Simulation summary

Q: What does r²SCAN+rVV10 give for GaN(101̄0) with one OH on each top Ga and one H on each top N, after 6.1 OH per nm² are replaced by Br (simulation cell with a 0.99 nm² cross-section parallel to the surface) (remark: from a provisional projection)?
A: The mean Br-Ga ICOHP (added Br bonded to 1 Ga) is -6.46 eV and the mean Br-Ga bond order ICOBI (added Br bonded to 1 Ga) is 0.91.